Computed values

According to DFT (PBEsol), IrGe [No. 62] has a ρ of 14.26 g/cc, an energy relative to the most stable decomposition products of -5 meV atom⁻¹ and a density of states at the Fermi level of 0.56 per eV per atom. At the r2SCAN meta-GGA level, NiRhSb2 [No. 58] shows a ρ of 9.21 g/cc, an energy relative to the most stable decomposition products of 0 meV atom⁻¹, an atomization energy per atom of 4.16 eV atom⁻¹ and a density of states at the Fermi level of 0.54 per eV per atom. At the r2SCAN meta-GGA level, the (112) surface of Al2AsP [P-4m2] shows an ionisation energy of 5.76 eV. According to r2SCAN meta-GGA, Ga3O3(PO4) [No. 160] has an enthalpy of formation of -2.21 eV atom⁻¹. At the r2SCAN meta-GGA level, a (130)-oriented CsCuMoS4 surface [No. 82] shows a surface energy of 0.15 J m⁻². According to r2SCAN meta-GGA, TlV3O8 [P21/m] has a computed bandgap of 1.98 eV. According to HSE06 hybrid DFT, Li2Sr3(O2)4 [No. 12] has a computed bandgap of 5.03 eV. At the r2SCAN meta-GGA level, Rh2TiSn [No. 139] shows an elastic shear modulus of 78 GPa and a Young's modulus of 207 GPa. According to r2SCAN meta-GGA, rhodium orthovanadate [No. 63] has a ρ of 5.02 g/cc, an energy relative to the most stable decomposition products of -39 meV atom⁻¹ and an atomization energy per atom of 5.44 eV atom⁻¹. According to r2SCAN meta-GGA, MgWN2 [No. 186] has a volume per atom of 10.7 Å³/atom. According to r2SCAN meta-GGA, the (001) facet of CrO(PO4) [No. 85] has a surface energy of 0.04 J m⁻². At the r2SCAN meta-GGA level, a (111)-oriented CuGaAl surface [No. 216] shows a surface energy of 1.25 J m⁻². At the r2SCAN+rVV10 level, Co2Ga2Rh3Te8 [No. 164] shows a max. atomic moment of 1.69 Bohr magnetons, a magnetization of 0.00 T, an absolute spin polarisation at the Fermi level of 0.00 % and a magnetic energy difference ΔE = E_other − EFM (lowest-energy other order) of -50 meV per magnetic atom. At the HSE06 hybrid DFT level, Sr7Al4O12Te [No. 123] shows a computed Eg^dir of 1.72 eV. At the r2SCAN meta-GGA level, tantalum monoboride [No. 62] shows a magnetic moment per atom of 0.00 μ_B/atom. According to HSE06 hybrid DFT, BiFeCl4 [No. 50] has a computed bandgap of 3.01 eV.